First-principles data

tetragonal V$_2$CoNiSi$_2$ (vanadium cobalt nickel silicide) (P-4m2), (001) in-plane biaxial strain of +1%, no out-of-plane cell relaxation | mBEEF | mean density of states in a window of roughly ±0.2 eV centred on E$_F$: 0.493 states/eV per atom | maximum local spin moment: 0.673 μB